First-principles data

Calculations on the (100) surface of LaNi2SnP (space group P4/nmm) (10.6 Å film) with HSE (remark: doubtful: it includes the strain energy of another functional's geometry) yield a surface energy of 1.11 J/m2.

Calculations on the (11-20) surface of La2NiCuGe2 (space group P-6m2) (4.2 Å film) with HSE (remark: doubtful: it includes the strain energy of another functional's geometry) yield a surface energy of 1.23 J/m2.

Calculations on an InGa2P3(1 0 0) slab (space group C2) (5.9 Å film) with WC (remark: doubtful: it includes the strain energy of another functional's geometry) yield a surface energy of 0.88 J/m2.

Calculations on a WIr(1 1 0) slab (space group P4/mmm) (11.7 Å film) with PET-OMat-S (machine-learned potential) yield a surface energy of 3.28 J/m2.

Calculations on a CaHfIr(1 0 0) slab (space group P4/nmm) (4.5 Å film) with PET-OMat-S (machine-learned potential) yield a surface energy of 0.87 J/m2.

With r2SCAN+D3(BJ)-ATM+SOC, we obtain for a TaNbWSi6(1 0 0) slab (space group Fmm2) (9.2 Å film) (remark: doubtful: it includes the strain energy of another functional's geometry) a surface energy of 2.43 J/m2.

Calculations on a Ta3Mn(1 1 0) slab (space group P4/mmm) (4.4 Å film) with HISS+SOC (remark: doubtful: it includes the strain energy of another functional's geometry) yield a surface energy of 3.30 J/m2.

With HISS, we obtain for an Y2Sc3GaN6(1 0 0) slab (space group C2/m) (20.6 Å film) (remark: doubtful: it includes the strain energy of another functional's geometry) a surface energy of 0.92 J/m2.

Calculations on the (010) surface of YbPtGe (space group Pnma) (6.5 Å film) with r2SCAN+D3(BJ)-ATM yield a surface energy of 1.57 J/m2.

With r2SCAN+D3(BJ)-ATM, we obtain for a Sr2ZnO3(0 0 1) slab (space group C2/c) (11.8 Å film) a surface energy of 1.24 J/m2.

Calculations on a Pd5Zn6(1 1 0) slab (space group C2/m) (10.5 Å film) with GGA-PBEsol yield a surface energy of 1.39 J/m2.

With GGA-PBEsol, we obtain for a SnGeSeTe(0 1 0) slab (space group Cc) (4.2 Å film) a surface energy of 0.24 J/m2.

Calculations on an Au3Ag4(0 1 0) slab (space group Immm) (6.1 Å film) with GGA-PBEsol yield a surface energy of 1.19 J/m2.

With HSE, we obtain for the (110) surface of Ge2SbTe4 (space group C2/m) (3.9 Å film) (remark: doubtful: it includes the strain energy of another functional's geometry) a surface energy of 0.18 J/m2.

With HISS, we obtain for a Na2Nb2Se3S(11-20) slab (space group P3m1) (5.2 Å film) (remark: doubtful: it includes the strain energy of another functional's geometry) a surface energy of 0.87 J/m2.

Calculations on a Ta2NbAsP2(0 1 0) slab (space group Amm2) (19.9 Å film) with GGA-PBEsol yield a surface energy of 2.86 J/m2.

With GGA-PBEsol, we obtain for a ZrPd2Sb(10-10) slab (space group P63/mmc) (7.7 Å film) a surface energy of 1.63 J/m2.

Calculations on a NbIr(0 0 1) slab (space group P21/m) (4.9 Å film) with SevenNet-l3i5 (machine-learned potential) yield a surface energy of 1.95 J/m2.

Calculations on a SrLa2Cu6(10-10) slab (space group P6/mmm) (12.8 Å film) with HSE (remark: doubtful: it includes the strain energy of another functional's geometry) yield a surface energy of 1.07 J/m2.

Calculations on the (001) surface of Lu5Ir2 (space group C2/c) (7.0 Å film) with GGA-PBEsol yield a surface energy of 1.41 J/m2.

With HISS+SOC, we obtain for a BaPtZnIn(11-20) slab (space group R3m) (4.5 Å film) (remark: doubtful: it includes the strain energy of another functional's geometry) a surface energy of 0.74 J/m2.

Calculations on a K2NaRhF6(1 1 0) slab (space group Fm-3m) (5.9 Å film) with HSE yield a surface energy of 0.44 J/m2.

With HSE, we obtain for a CaIr4Si2(0 0 1) slab (space group P42/mnm) (5.7 Å film) (remark: doubtful: it includes the strain energy of another functional's geometry) a surface energy of 2.41 J/m2.

Calculations on a Hf2NiSi2(0 1 0) slab (space group C2/m) (5.8 Å film) with SevenNet-0 (machine-learned potential) yield a surface energy of 2.09 J/m2.